According to r2SCAN+rVV10, CsCl-type LaIn (Pm3̄m) has a volume per atom of 30 A^3/atom.
According to r²SCAN, the (100) surface of cubic perovskite SrFeO3 (Pm-3m) has a r2SCAN-calculated energy of nondissociative adsorption of NH₃ of -0.93 eV.